formula	space group	system	functional	result
BaPt2Al2	P4/nmm	(100) surface, 11.1 Å film	r2SCAN+SOC	surface energy 0.9 J/m²
SnGe11	Pmm2	neutral Ge vacancy (site 3 of 7), 24-atom cell	r2SCAN	mean outward shift of the defect site's first shell of neighbours -0.557 Å; largest shift of a host atom 2.228 Å
monoclinic CuBa<sub>2</sub>Si<sub>2</sub>O<sub>7</sub>	-	-	PBEsol+SOC	largest spin moment on one atom 0.606 μB; largest orbital moment on one atom, in size 0.150 μB
monoclinic Sn<sub>2</sub>PbK<sub>2</sub>Se<sub>4</sub>	C2/m	-	PBEsol	lowest optical phonon at the zone centre (negative if imaginary) 37.83 cm⁻¹